First-principles data

amorphous Ga-Zn oxide (Ga:Zn = 1:1), O atom (bonded to 1 Ga and 3 Zn at 1.84 to 2.24 Å), defect-free, quenched sample 4 by DFT-r2SCAN (remark: such values missed their lab check; a learned potential made the glass; the sign means little, as η is near 1) → C_Q (e²qQ/h) of ¹⁷O 3.25 MHz, asymmetry parameter η of the electric field gradient tensor 0.92
a-InGaO (In:Ga = 1:1), O atom (bonded to 2 In and 1 Ga; 2.44 Å from the defect) at interstitial H (charge +1; as a hydroxyl; nearest metals In at 2.5 Å, In at 2.6 Å, In at 2.7 Å, Ga at 2.8 Å and Ga at 2.8 Å) by LAK on r2SCAN geometries (remark: such values missed their lab check; a learned potential made the glass; includes a lasting rearrangement of the glass) → C_Q (e²qQ/h) of ¹⁷O 3.81 MHz
a-GaZnO (Ga:Zn = 1:2), O atom (bonded to 1 Ga and 2 Zn; 3.83 Å from the defect) at an O vacancy with one H 3.8 Å away (charge -1; as H on metal; the missing O was bonded to 2 Ga and 1 Zn; the metals nearest to the vacant site are Zn at 1.7 Å, Ga at 1.8 Å, Zn at 2.1 Å, Zn at 2.4 Å and Zn at 2.8 Å) by LAK on r2SCAN geometries (remark: such values missed their lab check; a learned potential made the glass; metals trap two of the electrons, and in HSE06 such forms are almost never as stable as charge +1) → C_Q (e²qQ/h) of ¹⁷O -2.32 MHz
a-InZnO (In:Zn = 2:1), O atom (bonded to 1 In and 3 Zn; 3.44 Å from the defect) at an O vacancy (charge +2; the missing O was bonded to 4 In; nearest metals In at 2.4 Å, In at 2.5 Å, In at 2.5 Å, In at 2.7 Å and Zn at 3.5 Å) by LAK on r2SCAN geometries (remark: such values missed their lab check; a learned potential made the glass) → C_Q (e²qQ/h) of ¹⁷O 2.33 MHz
amorphous In-Ga-Zn oxide (In:Ga:Zn = 2:3:1), O atom (bonded to 1 In, 1 Ga and 1 Zn at 1.84 to 2.09 Å), defect-free, quenched sample 7 by HSE06 on r2SCAN geometries (remark: such values missed their lab check; a learned potential made the glass) → C_Q (e²qQ/h) of ¹⁷O 4.61 MHz
amorphous InGaZnO4 cooled from the melt at 270 K/ps, O atom (bonded to 1 In, 1 Ga and 2 Zn; 2.62 Å from the defect) at an O vacancy with one H 4.0 Å away (charge +1; as H on metal; the missing O was bonded to 1 In and 2 Zn; the metals nearest to the vacant site are Zn at 1.8 Å, In at 2.2 Å, Zn at 2.3 Å, In at 2.8 Å and Ga at 3.1 Å) by LAK on r2SCAN geometries (remark: such values missed their lab check; a learned potential made the glass; includes a lasting rearrangement of the glass; the sign means little, as η is near 1) → C_Q (e²qQ/h) of ¹⁷O -3.10 MHz
a-GaZnO (Ga:Zn = 5:1), O atom (bonded to 3 Ga; 3.27 Å from the defect) at an O vacancy holding one H (charge +1; as H on metal; the missing O was bonded to 3 Ga; nearest metals Ga at 1.6 Å, Ga at 1.9 Å, Ga at 3.0 Å, Ga at 3.2 Å and Ga at 3.6 Å) by DFT-r2SCAN (remark: such values missed their lab check; a learned potential made the glass; includes a lasting rearrangement of the glass) → C_Q (e²qQ/h) of ¹⁷O 5.28 MHz, asymmetry parameter η of the electric field gradient tensor 0.72
a-InGaO (In:Ga = 1:5), O atom (bonded to 1 In and 2 Ga at 1.85 to 2.48 Å), no defects, quench #6 by DFT-r2SCAN (remark: such values missed their lab check; a learned potential made the glass) → C_Q (e²qQ/h) of ¹⁷O 4.55 MHz, asymmetry parameter η of the electric field gradient tensor 0.55
a-GaZnO (Ga:Zn = 2:1), O atom (bonded to 2 Ga and 1 Zn; 3.88 Å from the defect) at interstitial H (charge -1; as a hydroxyl; nearest metals Ga at 2.3 Å, Zn at 2.4 Å, Ga at 2.5 Å, Ga at 2.5 Å and Zn at 2.7 Å) by LAK on r2SCAN geometries (remark: such values missed their lab check; a learned potential made the glass; metals trap two of the electrons; includes a lasting rearrangement of the glass) → C_Q (e²qQ/h) of ¹⁷O -4.96 MHz
amorphous multicomponent oxide with In, Ga and Zn cations in a mole ratio of 3:1:1, O atom (bonded to 1 Ga and 3 Zn at 1.86 to 2.06 Å), no defects, quench #5 by DFT-r2SCAN (remark: such values missed their lab check; a learned potential made the glass) → C_Q (e²qQ/h) of ¹⁷O -2.94 MHz, asymmetry parameter η of the electric field gradient tensor 0.58
amorphous multicomponent oxide with In, Ga and Zn cations in a mole ratio of 5:1:3, O atom (bonded to 3 In at 2.05 to 2.21 Å), no defects, quench #6 by DFT-r2SCAN (remark: such values missed their lab check; a learned potential made the glass) → C_Q (e²qQ/h) of ¹⁷O 5.91 MHz, asymmetry parameter η of the electric field gradient tensor 0.23
a-InGaO (In:Ga = 1:2), O atom (bonded to 2 In and 2 Ga at 1.85 to 2.62 Å), no defects, quench #3 by DFT-r2SCAN (remark: such values missed their lab check; a learned potential made the glass) → C_Q (e²qQ/h) of ¹⁷O 4.61 MHz, asymmetry parameter η of the electric field gradient tensor 0.52
a-InZnO (In:Zn = 5:1), O atom (bonded to 3 In and 1 Zn; 3.46 Å from the defect) at an O vacancy holding one H (charge +1; as H on metal; the missing O was bonded to 4 In; nearest metals In at 2.0 Å, In at 2.3 Å, In at 2.5 Å, In at 2.9 Å and Zn at 3.4 Å) by DFT-r2SCAN (remark: such values missed their lab check; a learned potential made the glass) → C_Q (e²qQ/h) of ¹⁷O 2.63 MHz, asymmetry parameter η of the electric field gradient tensor 0.54
amorphous In-Ga-Zn oxide (In:Ga:Zn = 1:2:1), O atom (bonded to 3 Ga; 2.62 Å from the defect) at an O vacancy (charge +2; the missing O was bonded to 1 In, 1 Ga and 1 Zn; nearest metals Zn at 2.5 Å, In at 2.8 Å, Ga at 2.9 Å, Ga at 3.2 Å and Zn at 3.3 Å) by DFT-r2SCAN (remark: such values missed their lab check; a learned potential made the glass; the sign means little, as η is near 1) → C_Q (e²qQ/h) of ¹⁷O 5.72 MHz, asymmetry parameter η of the electric field gradient tensor 0.97
a-InZnO (In:Zn = 1:2), O atom (neighbours Zn at 2.00 Å (which has 4 O), Zn at 2.01 Å (4 O), Zn at 2.06 Å (4 O), In at 2.06 Å (4 O); 2.26 Å from the defect) at an O vacancy (charge +2; the missing O was bonded to 2 In and 2 Zn; nearest metals Zn at 2.2 Å, In at 2.5 Å, In at 2.6 Å, Zn at 2.7 Å and Zn at 3.1 Å) by LAK on r2SCAN geometries (remark: such values missed their lab check; a learned potential made the glass; the sign means little, as η is near 1) → C_Q (e²qQ/h) of ¹⁷O 1.46 MHz, asymmetry parameter η of the electric field gradient tensor 0.99
amorphous In-Ga-Zn oxide (In:Ga:Zn = 10:1:1), O atom (bonded to 4 In at 2.09 to 2.24 Å), defect-free, quenched sample 6 by DFT-r2SCAN (remark: such values missed their lab check; a learned potential made the glass) → C_Q (e²qQ/h) of ¹⁷O 3.28 MHz, asymmetry parameter η of the electric field gradient tensor 0.28
amorphous form of In2O3, O atom (bonded to 4 In; 2.60 Å from the defect) at an O vacancy holding one H (charge +1; as H on metal; the missing O was bonded to 4 In; nearest metals In at 2.0 Å, In at 2.1 Å, In at 2.2 Å, In at 2.9 Å and In at 3.5 Å) by LAK on r2SCAN geometries (remark: such values missed their lab check; a learned potential made the glass; the sign means little, as η is near 1) → C_Q (e²qQ/h) of ¹⁷O -2.13 MHz
amorphous multicomponent oxide with In, Ga and Zn cations in a mole ratio of 3:2:1, O atom (bonded to 2 In and 1 Ga at 1.90 to 2.15 Å), no defects, quench #3 by HSE06 on r2SCAN geometries (remark: such values missed their lab check; a learned potential made the glass) → C_Q (e²qQ/h) of ¹⁷O 3.84 MHz
amorphous multicomponent oxide with In, Ga and Zn cations in a mole ratio of 1:4:1, O atom (bonded to 3 Ga at 1.84 to 1.95 Å), no defects, quench #3 by HSE06 on r2SCAN geometries (remark: such values missed their lab check; a learned potential made the glass) → C_Q (e²qQ/h) of ¹⁷O 4.76 MHz
a-InZnO (In:Zn = 1:3), O atom (bonded to 1 In and 3 Zn; 3.51 Å from the defect) at interstitial H (charge +1; as a hydroxyl; nearest metals Zn at 2.4 Å, Zn at 2.4 Å, Zn at 2.6 Å, Zn at 2.6 Å and In at 2.6 Å) by DFT-r2SCAN (remark: such values missed their lab check; a learned potential made the glass) → C_Q (e²qQ/h) of ¹⁷O 2.22 MHz, asymmetry parameter η of the electric field gradient tensor 0.40
a-InZnO (In:Zn = 1:1), O atom (bonded to 4 In; 3.75 Å from the defect) at interstitial H (charge +1; as a hydroxyl; nearest metals In at 2.6 Å, Zn at 2.6 Å, In at 2.6 Å, In at 2.7 Å and In at 3.2 Å) by DFT-r2SCAN (remark: such values missed their lab check; a learned potential made the glass) → C_Q (e²qQ/h) of ¹⁷O 2.51 MHz, asymmetry parameter η of the electric field gradient tensor 0.48
amorphous multicomponent oxide with In, Ga and Zn cations in a mole ratio of 2:1:3, O atom (bonded to 1 In and 3 Zn at 1.97 to 2.21 Å), no defects, quench #3 by DFT-r2SCAN (remark: such values missed their lab check; a learned potential made the glass) → C_Q (e²qQ/h) of ¹⁷O -3.52 MHz, asymmetry parameter η of the electric field gradient tensor 0.46
amorphous multicomponent oxide with In, Ga and Zn cations in a mole ratio of 4:1:1, O atom (bonded to 4 In at 2.06 to 2.23 Å), no defects, quench #6 by DFT-r2SCAN (remark: such values missed their lab check; a learned potential made the glass) → C_Q (e²qQ/h) of ¹⁷O 2.24 MHz, asymmetry parameter η of the electric field gradient tensor 0.84
a-InGaO (In:Ga = 3:1), O atom (bonded to 3 In and 1 Ga; 3.00 Å from the defect) at an O vacancy with one H 3.6 Å away (charge -1; as H on metal; the missing O was bonded to 3 In and 1 Ga; the metals nearest to the vacant site are Ga at 1.3 Å, In at 1.7 Å, In at 2.6 Å, In at 2.6 Å and In at 3.7 Å) by HSE06 on r2SCAN geometries (remark: such values missed their lab check; a learned potential made the glass; metals trap two of the electrons, and in HSE06 such forms are almost never as stable as charge +1) → C_Q (e²qQ/h) of ¹⁷O 2.99 MHz
amorphous multicomponent oxide with In, Ga and Zn cations in a mole ratio of 2:1:2, O atom (neighbours Zn at 1.95 Å (which has 4 O), Ga at 2.15 Å (5 O), In at 2.18 Å (6 O), In at 2.24 Å (6 O); 3.5 Å from the defect) at an O vacancy (charge 0; the missing O was bonded to 2 Ga and 1 Zn; nearest metals Ga at 1.3 Å, Zn at 1.9 Å, Ga at 2.7 Å, Zn at 2.8 Å and In at 3.4 Å) by LAK on r2SCAN geometries (remark: such values missed their lab check; a learned potential made the glass; includes a lasting rearrangement of the glass) → C_Q (e²qQ/h) of ¹⁷O -1.96 MHz, asymmetry parameter η of the electric field gradient tensor 0.73
a-InZnO (In:Zn = 1:5), O atom (bonded to 4 Zn; 3.80 Å from the defect) at interstitial H (charge +1; as a hydroxyl; nearest metals Zn at 2.4 Å, Zn at 2.4 Å, Zn at 2.5 Å, In at 2.7 Å and Zn at 2.7 Å) by LAK on r2SCAN geometries (remark: such values missed their lab check; a learned potential made the glass; the sign means little, as η is near 1) → C_Q (e²qQ/h) of ¹⁷O -1.18 MHz
a-InGaO (In:Ga = 2:1), O atom (bonded to 3 In and 1 Ga; 3.59 Å from the defect) at an O vacancy with one H 4.4 Å away (charge +1; as H on metal; the missing O was bonded to 1 In and 2 Ga; the metals nearest to the vacant site are Ga at 2.1 Å, Ga at 2.5 Å, In at 2.7 Å, In at 3.1 Å and Ga at 3.2 Å) by LAK on r2SCAN geometries (remark: such values missed their lab check; a learned potential made the glass) → C_Q (e²qQ/h) of ¹⁷O -1.83 MHz
amorphous multicomponent oxide with In, Ga and Zn cations in a mole ratio of 1:1:2, O atom (bonded to 2 Ga and 2 Zn; to 1 Ga and 2 Zn without the defect; 3.82 Å from the defect) at an O vacancy (charge +2; the missing O was bonded to 1 Ga and 2 Zn; nearest metals Zn at 2.4 Å, Zn at 2.5 Å, Ga at 3.0 Å, Zn at 3.1 Å and Ga at 3.3 Å) by HSE06 on r2SCAN geometries (remark: such values missed their lab check; a learned potential made the glass) → C_Q (e²qQ/h) of ¹⁷O 2.21 MHz
amorphous form of Ga2O3, O atom (bonded to 3 Ga; 3.91 Å from the defect) at interstitial H (charge +1; as a hydroxyl; nearest metals Ga at 2.4 Å, Ga at 2.4 Å, Ga at 2.6 Å, Ga at 2.7 Å and Ga at 3.4 Å) by DFT-r2SCAN (remark: such values missed their lab check; a learned potential made the glass) → C_Q (e²qQ/h) of ¹⁷O 5.57 MHz, asymmetry parameter η of the electric field gradient tensor 0.47